Ca2 Hf3 O10 S2 Sr4 in P21/c, #14, (1 0 0) face
functional: DFT (r2SCAN)
E_vac − E_VBM: 5.76 eV

Ba4Be4Ge19 in I-43m, (100) surface
functional: DFT (r2SCAN)
E_vac − E_VBM: 3.78 eV

Cs2 Hf1 N1 O3 Sc1 in P21/m, #11, (0 0 1) face
functional: r2SCAN+rVV10
E_vac − E_VBM: 2.54 eV

divanadium pentoxide in P42/m, #84, (1 1 0) face
functional: r2SCAN+U+rVV10
E_vac − E_VBM: 8.62 eV

Al1 S3 Si1 in R-3, #148, (0001) face
functional: r2SCAN+rVV10
E_vac − E_VBM: 6.28 eV

Cu1 Lu1 S3 Sr1 in Cmcm, #63, (1 3 0) face
functional: DFT (r2SCAN)
E_vac − E_VBM: 4.23 eV

PbLa2Se4 in I-42d, (100) surface
functional: r2SCAN+rVV10
E_vac − E_VBM: 5.08 eV

N4 W1 Y2 in Pnma, #62, (0 1 0) face
functional: DFT (r2SCAN)
E_vac − E_VBM: 3.43 eV

Cu2 O5 Y2 in Pnma, #62, (1 0 0) face
functional: DFT (r2SCAN)
E_vac − E_VBM: 5.28 eV

RbSbO3 in P6322, (0001) surface
functional: r2SCAN+rVV10
E_vac − E_VBM: 3.85 eV

I4 Mg2 Se1 Sn1 in Cmcm, #63, (0 1 0) face
functional: DFT (r2SCAN)
E_vac − E_VBM: 5.53 eV

nickelous sulfate in Cmcm, #63, (1 1 2) face
functional: r2SCAN+U
E_vac − E_VBM: 7.89 eV

Mg1 O4 Zn3 in P63mc, #186, (10-10) face
functional: DFT (r2SCAN)
E_vac − E_VBM: 6.16 eV

NaCrTiO4 in Pmmn, (010) surface
functional: DFT (r2SCAN)
E_vac − E_VBM: 2.32 eV

LaBN2 in R-3c, (01-12) surface
functional: DFT (r2SCAN)
E_vac − E_VBM: 2.67 eV

Ca2 In3 Na3 O10 Sr2 in C2/m, #12, (1 5 1) face
functional: DFT (r2SCAN)
E_vac − E_VBM: 4.58 eV

Si16C15N in Cm, (010) surface
functional: DFT (r2SCAN)
E_vac − E_VBM: 4.54 eV

Ba2 Ga1 O6 Ta1 in Fm-3m, #225, (1 1 0) face
functional: DFT (r2SCAN)
E_vac − E_VBM: 6.09 eV

CrOCl in Pmmn, (001) surface
functional: r2SCAN+U+rVV10
E_vac − E_VBM: 6.78 eV

LiCo3O6 in C2/m, (001) surface
functional: DFT (r2SCAN)
E_vac − E_VBM: 5.20 eV

Cu1 I4 La1 in P4/nbm, #125, (0 0 1) face
functional: r2SCAN+D4
E_vac − E_VBM: 5.77 eV

Ag1 Cs1 Te1 in Pmma, #51, (0 0 1) face
functional: DFT (r2SCAN)
E_vac − E_VBM: 3.59 eV

Ca1 Cs6 Ge8 in Pa-3, #205, (1 1 1) face
functional: DFT (r2SCAN)
E_vac − E_VBM: 2.54 eV

Ba1 N6 Zr4 in P21/m, #11, (0 0 1) face
functional: DFT (r2SCAN)
E_vac − E_VBM: 1.46 eV